DFT results

HfZr₂MoC₂N₂ (Pm), 2 + 2 superlattice by r2SCAN -> average bond length from N to its 6 closest atoms 2.317 angstrom, average bond length from C to its 6 closest atoms 2.314 angstrom